Calculated properties

When Sn-119 Mossbauer data on SrRh₂SnSb (P4/nmm) is calculated with DFT-r2SCAN, the Sn IS vs. CaSnO₃ or SnO₂ is 1.74 mm/s, the ΔEQ(Sn) is 0.54 mm/s, the zz component of the Sn electric-field-gradient tensor in its principal axis system is -6.53 ×10²¹ V/m² and the η of the EFG at Sn is 0.00. When La5Y3P8 (R-3m) is calculated with r2SCAN+rVV10, the elastic shear modulus is 53.0 GPa, the Young's modulus is 131 GPa, the negative ratio of transverse to axial strain is 0.23, the ρ is 4.86 g/cm3, the hydrostatic bulk modulus is 81.5 GPa and the universal anisotropy factor AU is 0.54. We ran DFT-r2SCAN on MgAu₈Ge₂ (C2/m) and found that its gold 5d occupation number per atom is 9.7, its occupied Au 5d band centre relative to EF is -4.70 eV, its germanium 4s occupation number per atom is 1.7, its occupied Ge 4s band centre relative to EF is -8.37 eV, its germanium 4p occupation number per atom is 2.8 and its occupied Ge 4p band centre relative to EF is -4.09 eV. When Cu15Zn4Si (P4/mmm) is calculated with DFT-r2SCAN, the mean Bader charge on copper atoms is -0.06 e, the mean Bader charge on zinc atoms is 0.23 e and the mean Bader charge on silicon atoms is 0.04 e. We ran r2SCAN+U on BaVF5 (C2/c) and found that its first-neighbor distance r(V–F) is 1.89 angstrom and its first-neighbor distance r(Ba–F) is 2.56 angstrom. When Mn₃ZnC (Pm-3m) is calculated with DFT-r2SCAN, the Fermi-level density of states is 0.38 per eV per atom. When SrCuS₂ (P4/nmm) is calculated with DFT-r2SCAN, the real part of the dielectric function at 633 nm is 2.2 and the imaginary part of the dielectric constant at a wavelength of 633 nm is 2.0. We ran DFT-r2SCAN on Y3GaSn2 (Pnma) and found that its average Bader volume per Y atom is 18.7 Å^3, its average Bader volume per Ga atom is 25.6 Å^3 and its average Bader volume per Sn atom is 38.6 Å^3. We ran DFT-r2SCAN on LiPaPt₆ (P4/mmm) and found that its V/N is 16.2 Å^3/atom. When La5Ge3 (P63/mcm) is calculated with DFT-r2SCAN, the Curie temperature is 201 K, the magnetic transition temperature from mean-field theory (MFT) is 334 K, the Curie-Weiss temperature θCW is 310 K and the energy span of the magnon dispersion is 801 meV. When MgHfCl₆ (P-31c) is calculated with r2SCAN+rVV10, the ab-plane hole mass is 5.0 m_0 and the hole eff. mass (c direction) is 1.0 m_0. We ran DFT-HSE06 on LaNb₃O₉ (C2/m) and found that its calculated band gap including spin-orbit coupling is 3.24 eV. Measurements on LaNb3O9 (perovskite) find a band gap of 3.22 eV. We ran DFT-r2SCAN on LaNbIr₂Al (I-4m2) and found that its E_f is -0.81 eV/atom. We ran DFT-r2SCAN on MgTaPt₆ (P4/mmm) and found that its abs. cross section per particle volume (small sphere in water, 400–700 nm) is 7.7 μm²/μm³ and its abs. cross section per particle volume (small sphere in water, 700–1350 nm) is 2.8 μm²/μm³. When CaMgTe₂ (Pmmn) is calculated with r2SCAN+rVV10 shifted to the HSE06 gap, the calculated absorption edge offset above Eg is 0.98 eV, the lowest photon energy with direct absorption coefficient α_dir ≥ 10 μm⁻¹ is 3.55 eV, the absorption coefficient at 589 nm from direct transitions is 0.00 per μm and the theoretical maximum power conversion efficiency of a 0.5 μm thick solar cell from direct absorption is 2.1 %. When Co₅Cr₃O₁₆ (Cm) is calculated with r2SCAN+U, the ρλ product along the least favorable axis is 513 ×10⁻¹⁶ Ω m² and the spin polarization P of the electric current is 100 %. We ran DFT-r2SCAN on MgSi16O32 (P2/m) and found that its zz component of the Mg electric-field-gradient tensor in its principal axis system is -0.023 ×10²¹ V/m², its η of the EFG at Mg is 0.34, its magnitude of the Mg quadrupole coupling constant is 0.112 MHz and its highest-frequency Mg NQR line is 0.033 MHz. We ran DFT-HSE06 on RbAuGa₂Br₈ (P-3) and found that its calculated minimum vertical gap between the valence and conduction bands is 2.73 eV, its calculated band gap including spin-orbit coupling is 2.54 eV and its calculated smallest direct gap including spin–orbit coupling (SOC) is 2.58 eV. When Cd₃ZnTe₄ (P-43m) is calculated with DFT-HSE06, the calculated band-gap energy is 1.71 eV. When MnRh₃H₄ (Pm-3m) is calculated with DFT-r2SCAN, the interband imaginary permittivity ε″ at 0.5 eV is 19, the interband imaginary permittivity ε″ at 0.75 eV is 28, the interband imaginary permittivity ε″ at 1 eV is 38, the interband imaginary permittivity ε″ at 1.25 eV is 33, the interband imaginary permittivity ε″ at 1.5 eV is 24 and the interband imaginary permittivity ε″ at 2 eV is 26. When Mn2AlCr3S8 (R-3m) is calculated with DFT-r2SCAN, the net magnetization is 0.00 μB per atom. We ran DFT-r2SCAN on Y₅Mg (C2/m) and found that its yttrium 4d occupation number per atom is 2.1 and its occupied Y 4d band centre relative to EF is -0.87 eV. We ran DFT-HSE06 on Ba2Si2O5(OH)2·H2O (Fdd2) and found that its calculated band-gap energy is 6.59 eV. We ran r2SCAN+rVV10 on Rb₂NaAlP₂ (Ibam) and found that its E_f is -0.69 eV/atom.